Simulation summary

When Sr4CdF10 [I4/m] is calculated with r2SCAN shifted to the HSE06 gap, the direct optical absorption onset E$_{onset}$ at 1 μm⁻¹ is 7.86 eV, the calculated absorption onset relative to the band gap is 0.33 eV, the direct optical absorption onset E$_{onset}$ at 10 μm⁻¹ is 8.20 eV, the absorption coefficient at 589 nm from direct transitions is 0.00 per μm and the ideal solar conversion efficiency of a 0.5 micron thick PV cell without phonon-assisted absorption is 0.0 %. When WMo$_{3}$Fe$_{8}$ [No. 156] is calculated with r²SCAN, the W 5d orbital occupancy per atom is 5.0, the centroid of the occupied W 5d PDOS (E$_{F}$ = 0) is -2.59 eV, the Mo 4d orbital occupancy per atom is 5.4, the centroid of the occupied Mo 4d PDOS (E$_{F}$ = 0) is -2.43 eV, the Fe 3d orbital occupancy per atom is 6.7 and the centroid of the occupied Fe 3d PDOS (E$_{F}$ = 0) is -2.81 eV. We ran r²SCAN on Y$_{2}$MgGa [No. 123] and found that its C$_{11}$ is 84.2 GPa, its C$_{12}$ is 43.9 GPa, its C$_{13}$ is 44.6 GPa, its C$_{33}$ is 67.8 GPa, its C$_{44}$ is 55.1 GPa and its C$_{66}$ is 48.6 GPa. When Mg$_{8}$Sn$_{3}$Ge [No. 221] is calculated with r²SCAN, the K/μ is 1.23, the longitudinal sound velocity v$_{L}$ is 5.35 km/s, the S-wave velocity V$_{S}$ is 3.34 km/s, the Debye sound velocity v$_{D}$ is 3.68 km/s, the Debye temperature (Θ$_{D}$) is 376 K and the κ$_{ph}$,min is 0.79 W/m-K. We ran r²SCAN on BaNiAs$_{2}$ [No. 42] and found that its Bader volume averaged over Ba sites is 27.0 Å^3, its Bader volume averaged over Ni sites is 13.6 Å^3 and its Bader volume averaged over As sites is 27.1 Å^3. When CaYAg$_{2}$ [No. 123] is calculated with r²SCAN, the silver electric field gradient (V$_{zz}$) is -3.42 ×10²¹ V/m² and the quadrupole asymmetry parameter for silver is 0.64. When AgMn$_{2}$InS$_{4}$ [No. 121] is calculated with r²SCAN, the net magnetization is 0.0 μB/atom. We ran r2SCAN with spin–orbit coupling on RbTlIn$_{2}$Br$_{4}$ [No. 10] and found that its valence-band spin-splitting energy is 0.00 meV, its valence-band spin-splitting coefficient α is 0.00 eV Å, its energy separation of the spin-split conduction bands is 0.00 meV and its coefficient α of the linear-in-k spin splitting in the conduction band is 0.00 eV Å.